Calculated properties

| Compound | Case | Functional | Remark | Result |
|---|---|---|---|---|
| α-aluminum(III) oxide | C–F defect pair (C(Al)–F(O)), charge +3, spin 1/2, about C1 symmetry, nucleus: Al with 5 O at 1.81 to 2.00 Å, 2.0 Å from the atom with the most spin | HSE | the isotropic part lacks core polarization | smallest-magnitude principal component of A(²⁷Al) -10.7 MHz; intermediate-magnitude principal value of the ²⁷Al hyperfine tensor -13.4 MHz; largest-magnitude principal value of the ²⁷Al hyperfine tensor -13.7 MHz |
| C interstitial near the nitrided SiO2/4H-SiC interface on the polar faces | 0.6 Å into the amorphous SiO2 from interface 2, the C face, (000-1), of 4H-SiC against nitrided SiO2, bonded to 2 C at charge +2, bonded to 1 C + 3 Si at charge -2 | r²SCAN | one site in one model; one charge is only metastable; includes a wider rearrangement of the stack; its rebonding leaves an atom further out short of a bond; the defect moves or rebonds away from this site; not converged with the cell's size; its depth differs with its charge; the same calculation in HSE06 missed its lab check | (0/-1) charge transition level above the VBM of 4H-SiC 3.47 eV |